Simulation summary

[DFT (r2SCAN)] W2SnP (P4mm, #99): near-Fermi-level density of states (DOS, window half-width ≈ 0.2 eV) = 0.515 states/eV per atom, average v_F = 4.010 10⁵ m/s